Computed values

- C₁₆H₁₃BrN₂O₄S (P1̄): r2SCAN+rVV10 electron mass (at 2° from [1−10]) 1.6 m_e, electron mass (at 19° from [111]) 16 m_e, electron mass (at 18° from [11−1]) 28 m_e
- KMoSbO₅ (P2₁/c): r²SCAN electron mass (along b) 1.9 m_e, electron mass (along c) 5.6 m_e
- C₂₀H₄₀Ag₂N₂O₆S₈ (P1̄): r2SCAN+rVV10 electron mass (at 13° from a) 10 m_e, electron mass (at 5° from [111]) 15 m_e
- Zn₃Fe₃(AsO₄)₄ (P2₁/c): r2SCAN+U electron mass (at 8° from the normal to the ab plane) 0.38 m_e, electron mass (along b) 0.40 m_e, electron mass (at 8° from a) 0.41 m_e
- Ba₃CaPu₂O₉ (P3̄m1): r²SCAN electron mass (in the ab plane) 19 m_e
- LiUGeO₅ (C2/c): r2SCAN+U electron mass (along c) 2.3 m_e, electron mass (along b) 6.6 m_e, electron mass (normal to the bc plane) 17 m_e
- Cs₂HgPtCl₆ (I4/mmm): r2SCAN+rVV10 electron mass (in the ab plane) 1.1 m_e, electron mass (along c) 0.21 m_e
- FeSn₂F₆ (P2₁/c): r2SCAN+U electron mass (along b) 1.0 m_e, electron mass (at 4° from a) 1.1 m_e, electron mass (at 4° from the normal to the ab plane) 2.4 m_e
- C8H12Cl3N5Os (C2/c): r2SCAN+rVV10 electron mass (at 2° from [10−1]) 1.9 m_e, electron mass (at 10° from [101]) 39 m_e
- C₂₈H₂₄CoN₄O₁₀ (P1̄): r2SCAN+rVV10 electron mass (along [01−1]) 1.6 m_e, electron mass (at 7° from [1−1−1]) 27 m_e
- Rb₃La₂YO₆ (C2/m): r²SCAN electron mass (at 8° from [101]) 0.63 m_e, electron mass (along b) 0.69 m_e, electron mass (at 13° from [10−1]) 0.74 m_e
- Li2HfBr6 (P-31c): r2SCAN+rVV10 electron mass (in the ab plane) 2.3 m_e, electron mass (along c) 15 m_e
- Cs2Sc2Sb2O7 (P-3m1): r²SCAN electron mass (in the ab plane) 0.89 m_e, electron mass (along c) 0.98 m_e
- SrPb₃S₄ (Cmmm): r2SCAN+rVV10 electron mass (along a) 0.15 m_e, electron mass (along c) 0.15 m_e, electron mass (along b) 0.66 m_e
- SrNi2(PO4)2 (R-3): r2SCAN+U electron mass (in the ab plane) 44 m_e
- PbHSe (P2₁/c): r2SCAN+rVV10 electron mass (along b) 0.15 m_e, electron mass (along c) 0.17 m_e, electron mass (along a) 3.9 m_e
- AcNiRuO₆ (P312): r2SCAN+U electron mass (in the ab plane) 8.7 m_e
- Cr₂OCl₂ (Fddd): r2SCAN+U electron mass (along b) 3.1 m_e, electron mass (along c) 3.2 m_e, electron mass (along a) 4.6 m_e
- KAgUSe₃ (Cmcm): r2SCAN+rVV10 electron mass (along a) 2.1 m_e, electron mass (along c) 9.0 m_e, electron mass (along b) 14 m_e
- C₂₂H₂₈N₂O₂S₂ (C2): r2SCAN+rVV10 electron mass (along c) 0.63 m_e
- Ca₂YbAsCl₃ (P4/mmm): r2SCAN+rVV10 electron mass (in the ab plane) 0.55 m_e, electron mass (along c) 0.24 m_e
- Na₄LiIO₆ (C2/m): r²SCAN electron mass (at 7° from [101]) 0.48 m_e, electron mass (along b) 0.63 m_e, electron mass (at 6° from [10−1]) 0.64 m_e
- Li₂RaSe₂ (I4/mmm): r²SCAN electron mass (in the ab plane) 0.38 m_e, electron mass (along c) 43 m_e
- Ac₄O₂S₃F₂ (P3̄m1): r²SCAN electron mass (in the ab plane) 0.68 m_e, electron mass (along c) 1.5 m_e